{"formula": "wurtz-stannite GaCd2AgS4", "xc": "r²SCAN", "electrons per atom (filled shells, Ag 4d)": 9.9, "band centre from the valence band top (filled shells, Ag 4d) [eV]": -2.51, "electrons per atom (filled shells, Cd 4d)": 10, "band centre from the valence band top (filled shells, Cd 4d) [eV]": -7.91, "electrons per atom (filled shells, Ga 4s)": 0.9, "band centre from the valence band top (filled shells, Ga 4s) [eV]": -8.08}
{"formula": "Bi2PdTi6", "sg": "P-62m", "xc": "r²SCAN", "electrons per atom (filled shells, Bi 6p)": 3.8, "band centre from the Fermi level (filled shells, Bi 6p) [eV]": -3.83}
{"formula": "Au2GeSb", "sg": "Pmmn", "xc": "r²SCAN", "electrons per atom (filled shells, Sb 5s)": 1.9, "band centre from the Fermi level (filled shells, Sb 5s) [eV]": -9.30, "electrons per atom (filled shells, Sb 5p)": 3.3, "band centre from the Fermi level (filled shells, Sb 5p) [eV]": -3.54}
{"formula": "Zn2IrCa6", "sg": "P2_1/c", "xc": "r²SCAN", "electrons per atom (filled shells, Ir 5d)": 8.9, "band centre from the Fermi level (filled shells, Ir 5d) [eV]": -2.11, "electrons per atom (filled shells, Zn 3d)": 10, "band centre from the Fermi level (filled shells, Zn 3d) [eV]": -7.34}
{"formula": "Pt3NiGe2", "sg": "Ibam", "xc": "r²SCAN", "electrons per atom (filled shells, Ge 4p)": 2.9, "band centre from the Fermi level (filled shells, Ge 4p) [eV]": -5.22}
{"formula": "La2AuGaSe5", "sg": "Cmc21", "xc": "r2SCAN+rVV10", "electrons per atom (filled shells, La 5d)": 1.8, "electrons per atom (filled shells, La 4f)": 0.2, "band centre from the valence band top (filled shells, La 4f) [eV]": -1.58, "electrons per atom (filled shells, Au 5d)": 9.6, "band centre from the valence band top (filled shells, Au 5d) [eV]": -3.73, "electrons per atom (filled shells, Ga 4s)": 1.1}
{"formula": "Bi4Pd3Sr2", "sg": "I4/mmm", "xc": "r2SCAN+rVV10", "electrons per atom (filled shells, Pd 4d)": 9.4, "band centre from the Fermi level (filled shells, Pd 4d) [eV]": -3.07, "electrons per atom (filled shells, Bi 6s)": 1.8, "band centre from the Fermi level (filled shells, Bi 6s) [eV]": -11.20, "electrons per atom (filled shells, Bi 6p)": 3.6, "band centre from the Fermi level (filled shells, Bi 6p) [eV]": -2.87}
{"formula": "Ag3CsCl4", "sg": "Cmmm", "xc": "r2SCAN+rVV10", "electrons per atom (filled shells, Cs 5p)": 6.0, "band centre from the valence band top (filled shells, Cs 5p) [eV]": -7.92, "electrons per atom (filled shells, Ag 4d)": 9.9, "band centre from the valence band top (filled shells, Ag 4d) [eV]": -2.85, "electrons per atom (filled shells, Cl 3p)": 5.6, "band centre from the valence band top (filled shells, Cl 3p) [eV]": -3.34}
{"formula": "C14 Co2Ta", "xc": "r²SCAN", "electrons per atom (filled shells, Ta 5d)": 4.2, "band centre from the Fermi level (filled shells, Ta 5d) [eV]": -2.56, "electrons per atom (filled shells, Co 3d)": 7.7, "band centre from the Fermi level (filled shells, Co 3d) [eV]": -2.78}
{"formula": "Ta2TeSe2", "sg": "C2/m", "xc": "r2SCAN+rVV10", "electrons per atom (filled shells, Se 4p)": 4.4, "band centre from the Fermi level (filled shells, Se 4p) [eV]": -3.44}
{"formula": "BiAsN", "sg": "C2/m", "xc": "r2SCAN+rVV10", "electrons per atom (filled shells, Bi 6s)": 1.9, "band centre from the valence band top (filled shells, Bi 6s) [eV]": -10.95, "electrons per atom (filled shells, Bi 6p)": 2.5, "band centre from the valence band top (filled shells, Bi 6p) [eV]": -3.26, "electrons per atom (filled shells, As 4s)": 1.8, "band centre from the valence band top (filled shells, As 4s) [eV]": -10.42}
{"formula": "Pt3ZrLa2Ge4", "sg": "P-4m2", "xc": "r²SCAN", "electrons per atom (filled shells, La 5d)": 2.1, "band centre from the Fermi level (filled shells, La 5d) [eV]": -2.71, "electrons per atom (filled shells, La 4f)": 0.2, "band centre from the Fermi level (filled shells, La 4f) [eV]": -1.73, "electrons per atom (filled shells, Zr 4d)": 3.0, "band centre from the Fermi level (filled shells, Zr 4d) [eV]": -2.10}
{"formula": "V2TaScO6", "sg": "R3", "xc": "r2SCAN+U", "electrons per atom (filled shells, O 2p)": 5.0, "band centre from the valence band top (filled shells, O 2p) [eV]": -5.22}
{"formula": "RuZrC", "sg": "P-62m", "xc": "r²SCAN", "electrons per atom (filled shells, Zr 4d)": 2.9, "band centre from the Fermi level (filled shells, Zr 4d) [eV]": -3.62, "electrons per atom (filled shells, Ru 4d)": 7.1, "band centre from the Fermi level (filled shells, Ru 4d) [eV]": -3.38, "electrons per atom (filled shells, C 2p)": 3.3, "band centre from the Fermi level (filled shells, C 2p) [eV]": -4.37}
{"formula": "In2PdBa2", "sg": "C2/m", "xc": "r²SCAN", "electrons per atom (filled shells, In 5p)": 2.5, "band centre from the Fermi level (filled shells, In 5p) [eV]": -1.57}
{"formula": "Ca2IrAg", "sg": "P4/mmm", "xc": "r²SCAN", "electrons per atom (filled shells, Ir 5d)": 8.7, "band centre from the Fermi level (filled shells, Ir 5d) [eV]": -1.82, "electrons per atom (filled shells, Ag 4d)": 9.9, "band centre from the Fermi level (filled shells, Ag 4d) [eV]": -5.02}
{"formula": "Mn2Mo", "sg": "Fd-3m", "xc": "r²SCAN", "electrons per atom (filled shells, Mo 4d)": 5.4, "band centre from the Fermi level (filled shells, Mo 4d) [eV]": -2.11, "electrons per atom (filled shells, Mn 3d)": 5.7, "band centre from the Fermi level (filled shells, Mn 3d) [eV]": -2.92}
{"formula": "PdNa4GeO6", "sg": "C2", "xc": "r²SCAN", "electrons per atom (filled shells, Pd 4d)": 8.0, "band centre from the valence band top (filled shells, Pd 4d) [eV]": -3.32, "electrons per atom (filled shells, Ge 4s)": 0.7, "band centre from the valence band top (filled shells, Ge 4s) [eV]": -7.10, "electrons per atom (filled shells, Ge 4p)": 0.9, "band centre from the valence band top (filled shells, Ge 4p) [eV]": -4.20}
{"formula": "RuScH", "sg": "Pmma", "xc": "r²SCAN", "electrons per atom (filled shells, Sc 3d)": 1.8, "band centre from the Fermi level (filled shells, Sc 3d) [eV]": -2.47, "electrons per atom (filled shells, Ru 4d)": 7.5, "band centre from the Fermi level (filled shells, Ru 4d) [eV]": -2.44, "electrons per atom (filled shells, H 1s)": 1.1, "band centre from the Fermi level (filled shells, H 1s) [eV]": -7.35}
{"formula": "SnOF2", "sg": "Pca21", "xc": "r2SCAN+rVV10", "electrons per atom (filled shells, Sn 5s)": 0.6, "band centre from the valence band top (filled shells, Sn 5s) [eV]": -6.30, "electrons per atom (filled shells, Sn 5p)": 0.8, "band centre from the valence band top (filled shells, Sn 5p) [eV]": -3.72, "electrons per atom (filled shells, O 2p)": 5.0, "band centre from the valence band top (filled shells, O 2p) [eV]": -2.04}
{"formula": "CaLaPd6", "sg": "P-6m2", "xc": "r²SCAN", "electrons per atom (filled shells, La 5d)": 2.2, "band centre from the Fermi level (filled shells, La 5d) [eV]": -2.74, "electrons per atom (filled shells, La 4f)": 0.3, "band centre from the Fermi level (filled shells, La 4f) [eV]": -2.13, "electrons per atom (filled shells, Pd 4d)": 9.4, "band centre from the Fermi level (filled shells, Pd 4d) [eV]": -2.35}
{"formula": "LiAc2RhO6", "sg": "C2/m", "xc": "r²SCAN", "electrons per atom (filled shells, Rh 4d)": 6.6, "band centre from the Fermi level (filled shells, Rh 4d) [eV]": -4.44, "electrons per atom (filled shells, Ac 6d)": 1.0, "band centre from the Fermi level (filled shells, Ac 6d) [eV]": -3.38, "electrons per atom (filled shells, Ac 5f)": 0.4, "band centre from the Fermi level (filled shells, Ac 5f) [eV]": -3.02}
{"formula": "Ge3SiTe4", "sg": "Pmn2_1", "xc": "r2SCAN+rVV10", "electrons per atom (filled shells, Te 5p)": 4.1, "band centre from the valence band top (filled shells, Te 5p) [eV]": -3.51}
{"formula": "ThB4O8", "sg": "C2/c", "xc": "r²SCAN", "electrons per atom (filled shells, O 2p)": 4.8, "band centre from the valence band top (filled shells, O 2p) [eV]": -3.29}
{"formula": "IrRbCs2O6", "sg": "Fm-3m", "xc": "r²SCAN", "electrons per atom (filled shells, O 2p)": 4.8, "band centre from the valence band top (filled shells, O 2p) [eV]": -1.71}
{"formula": "UAc2Ba3As6", "sg": "C2/m", "xc": "r2SCAN+rVV10", "electrons per atom (filled shells, U 5f)": 2.7, "band centre from the valence band top (filled shells, U 5f) [eV]": -0.58, "electrons per atom (filled shells, As 4s)": 1.6, "band centre from the valence band top (filled shells, As 4s) [eV]": -9.10, "electrons per atom (filled shells, As 4p)": 4.1, "band centre from the valence band top (filled shells, As 4p) [eV]": -1.15}
{"formula": "Ba6BiP3", "sg": "P21/m", "xc": "r2SCAN+rVV10", "electrons per atom (filled shells, P 3p)": 5.0, "band centre from the valence band top (filled shells, P 3p) [eV]": -1.31}
{"formula": "CuBi2CaBa2F14", "sg": "C2/c", "xc": "r2SCAN+U", "electrons per atom (filled shells, Ba 5p)": 6.0, "band centre from the valence band top (filled shells, Ba 5p) [eV]": -9.72, "electrons per atom (filled shells, Bi 6s)": 1.8, "band centre from the valence band top (filled shells, Bi 6s) [eV]": -6.90, "electrons per atom (filled shells, Bi 6p)": 1.0, "band centre from the valence band top (filled shells, Bi 6p) [eV]": -3.80}
{"formula": "InCo4Sc", "sg": "F-43m", "xc": "r²SCAN", "electrons per atom (filled shells, In 5p)": 2.8, "band centre from the Fermi level (filled shells, In 5p) [eV]": -3.51}
{"formula": "PaScBa2O6", "sg": "Fm-3m", "xc": "r²SCAN", "electrons per atom (filled shells, Ba 5p)": 5.9, "band centre from the valence band top (filled shells, Ba 5p) [eV]": -11.09, "electrons per atom (filled shells, Sc 3d)": 1.2, "band centre from the valence band top (filled shells, Sc 3d) [eV]": -2.28, "electrons per atom (filled shells, Pa 6d)": 1.8, "band centre from the valence band top (filled shells, Pa 6d) [eV]": -2.74}
{"formula": "La6Cs2N2Te7", "sg": "C2/m", "xc": "r2SCAN+rVV10", "electrons per atom (filled shells, Cs 5p)": 6.0, "band centre from the valence band top (filled shells, Cs 5p) [eV]": -8.36, "electrons per atom (filled shells, La 5d)": 1.8, "band centre from the valence band top (filled shells, La 5d) [eV]": -2.16, "electrons per atom (filled shells, La 4f)": 0.2, "band centre from the valence band top (filled shells, La 4f) [eV]": -0.96}
{"formula": "PuCaO2I", "sg": "P2_1/m", "xc": "r2SCAN+U", "electrons per atom (filled shells, I 5p)": 5.4, "band centre from the valence band top (filled shells, I 5p) [eV]": -3.61}